Compound, Symmetry, System, Method, Remark, Result
trigonal intermetallic Ca3ZnAl3Sn2, P31m, "neutral interstitial Zn (Zn_{i}), 27 atoms/cell", DFT (LDA), -, N(E) within ~0.4 eV of EF 0.347 states/eV per atom
Bi2OSF2, Pmc21, -, DFT (PBEsol), without LO-TO splitting, highest optical phonon frequency at Γ 480 cm^-1
monoclinic InAl5As5Sb, Cm, -, hybrid DFT (HSE06), -, theoretical largest energy gap near the Fermi level 1.587 eV; theoretical HOMO-LUMO energy gap ΔEHL 1.587 eV
tetragonal ZrPt7Si2 (zirconium platinum silicide), I4/mmm, -, MACE-MPA-0 (machine-learned potential), -, bulk modulus B 215 GPa